Calculated properties

[r²SCAN+rVV10] TaNb2S6 (C2/m): layer thickness between outermost nuclei = 3.19 Å, layer spacing in the crystal = 6.08 Å, shortest contact between layers = 3.55 Å
[DFT (r2SCAN)] Mg3Mn2Al18 (Fd-3m), (100) surface, ending in Mg (out of MgAl4) over 4 Al and, on the other side, ending in 2 Al over 4 Al (out of MgAl4) and 2 Al: mean surface energy = 1.04 J/m², mean tensile surface stress averaged over directions = 2.2 N/m
[DFT (r2SCAN)] Nb5Te4 (I4/m), (310) facet, Te-terminated, with Nb, Te and Nb beneath: work function = 3.99 eV
[r²SCAN+U] FeBi2SbO8 (Cmmm): net moment = 0.35 μB per atom
[r²SCAN+rVV10 with HSE06 band edges] YScSe3 (C2/m), interstitial Y (remark: further charges may be stable): unpaired electrons (charge +3) = 0.00, unpaired electrons (charge +2) = 1
[r²SCAN with HSE06 band edges] beta-Si3N4, gallium-for-silicon substitution (Ga_Si), in the growth regime where the defect forms most readily (remark: further charges may be stable): formation energy with Fermi level at valence band top (charge 0) = 2.37 eV, formation energy with Fermi level at valence band top (charge -1) = 3.26 eV
[hybrid DFT (HSE06)] Zr3Ba4O10 (I4/mmm), niobium-for-zirconium substitution (Nb_Zr), crystallographic site 2a located at 0, 0, 0 (remark: further charges may be stable): transition level above valence band (+1/0) = 3.88 eV, transition level below conduction band (+1/0) = 0.80 eV, transition level above valence band (0/-1) = 4.41 eV, transition level below conduction band (0/-1) = 0.28 eV
[DFT (r2SCAN)] Cu2O (I4_1/amd), (001) facet, Cu-terminated, with O beneath, from the bulk band edges: ionization potential = 4.94 eV [expt.: Cu2O (Pn-3m): ionisation energy 5.15 eV (photoemission threshold)]
[PBE0] monoclinic HfO2 (P21/c), Si on Hf's site next to a vacancy of O: binding energy (positive if they attract) (Si_Hf(0) + v_O(+2) → Si_Hf–v_O(+2)) = 1.20 eV, binding energy (positive if they attract) (Si_Hf(0) + v_O(0) → Si_Hf–v_O(0)) = 0.82 eV, binding energy (positive if they attract) (Si_Hf(-1) + v_O(0) → Si_Hf–v_O(-1)) = 0.99 eV
[DFT (r2SCAN)] GeSi7 (P-43m), self-trapped electron (remark: no self-trapped carrier was found): trapping energy = 0.00 eV
[DFT (r2SCAN)] BaZnC2O6 (R-3), (01-12) facet, O-terminated, with C, O, O and BaZn beneath, from the bulk band edges: electron affinity = 2.87 eV
[r²SCAN+rVV10 with HSE06 band edges] LiTlS (P4/nmm), interstitial H, in the growth that favours it most: formation energy with Fermi level in mid gap = 0.87 eV
[CCSD(T) embedded in RPA+] zincblende BN, diffusion of interstitial iron, doubly positive (remark: At the highest saddle the closed shell isn't the lowest electronic state; this method missed its lab check): migration barrier (in all three dimensions) = 3.72 eV
[r²SCAN+rVV10 with HSE06 band edges] C6H11N3 (C2/c), vacancy on the nitrogen sublattice (V_N), 8f position, fractional coordinates 0.22, 0.03, 0.06, with the compound's decomposition products as reservoirs: formation energy with Fermi level at valence band top (charge +1) = -1.21 eV, formation energy with Fermi level at valence band top (charge 0) = 2.04 eV, formation energy with Fermi level at valence band top (charge -1) = 4.91 eV
[hybrid DFT (HSE06)] alpha-Zr2N2S, (01-11) facet, N-terminated, with Zr beneath, from the bulk band edges: electron affinity = 4.04 eV
[DFT (r2SCAN)] Al2Si2O7 (C2/c), (001) surface, ending in Al over 2 O, from the bulk band edges: electron affinity = 0.91 eV
[DFT (r2SCAN)] Ta2AlO6 (P4_2/mnm), (100) facet, O-terminated, with 2 O beneath, from the bulk band edges: ionization potential = 4.72 eV
[DD-RSH-CAM] massicot (PbO), carbon-for-oxygen substitution (C_O): transition level above valence band (+4/+3) = 0.87 eV, transition level below conduction band (+4/+3) = 2.51 eV
[DFT (r2SCAN)] Bi3Ba4O10 (I4/mmm), (105) facet, terminated by a half layer of Ba2O, with O beneath: tensile surface stress averaged over directions = 1.0 N/m
[DFT (r2SCAN)] LiYW2O8 (P2/c), (100) surface, ending in half a plane of Li over O, from the bulk band edges: electron affinity = 3.52 eV
[r²SCAN with HSE06 band edges] In2Ge2O7 (Fd-3m), nitrogen-for-oxygen substitution (N_O), crystallographic site 8a located at 0.12, 0.12, 0.12 (remark: further charges may be stable): emission width at 300 K (electron capture at charge 0) = 0.64 eV
[r²SCAN+rVV10] In3ZnAsTe4 (P1), (2-10) facet, ZnIn3AsTe3-terminated, with Te beneath, from the bulk band edges: ionization potential = 5.40 eV
[r²SCAN with HSE06 band edges] olivine-type Mg2SiSe4, vacancy on the magnesium sublattice (V_Mg), Wyckoff 4c, x = 0.23, y = 0.25, z = 0.49 (remark: further charges may be stable): emission width at 300 K (electron capture at charge -1) = 0.37 eV
[hybrid DFT (HSE06)] corundum (Al2O3), hydrogen–germanium defect pair (H_i–Ge_Al): transition level above valence band (+2/0) = 4.57 eV, transition level below conduction band (+2/0) = 3.53 eV, transition level above valence band (0/-1) = 5.80 eV, transition level below conduction band (0/-1) = 2.31 eV, transition level above valence band (-1/-2) = 6.02 eV, transition level below conduction band (-1/-2) = 2.08 eV
[DFT (r2SCAN)] FeGaAl (Pmmm), (010) surface, ending in half a plane of Ga over FeAl: work function = 4.77 eV
[DFT (r2SCAN)] Fe7C3 (P63mc), (10-11) surface, ending in 3 Fe over Fe2C2: work function = 4.10 eV
[r²SCAN+rVV10 with HSE06 band edges] CdAg2SiTeSe3 (Cm), nickel-for-cadmium substitution (Ni_Cd): zero phonon line (hole capture at charge -1) = 0.81 eV, relaxation energy (hole capture at charge -1) = 0.12 eV, emission peak if radiative (hole capture at charge -1) = 0.69 eV, emission width at 300 K (hole capture at charge -1) = 0.19 eV
[DFT (r2SCAN)] hexagonal WSi2 (P6222), (10-11) surface, ending in half a plane of Si over Si: work function = 4.85 eV [expt.: WSi2 (I4/mmm): work function 4.7 eV (approximate mid-value of reported values)]
[hybrid DFT (HSE06)] WZn2O4 (C2/c), vacancy on the zinc sublattice (V_Zn): transition level above valence band (0/-1) = 1.10 eV, transition level below conduction band (0/-1) = 0.77 eV, transition level above valence band (-1/-2) = 1.19 eV, transition level below conduction band (-1/-2) = 0.68 eV
[r²SCAN+rVV10] SeO2 (P212121), (001) surface, ending in O over Se: outer atoms move out from slab middle (O) = 0.06 Å
[r²SCAN+rVV10] TcNaCl4 (P-1): exfoliation energy = 13.4 meV/Å², exfoliation energy = 53 meV/atom, layer ionisation energy = 7.56 eV, layer electron affinity = 5.72 eV
[hybrid DFT (HSE06)] MgGa2Se2S2 (R-3m): calculated layer band gap = 2.62 eV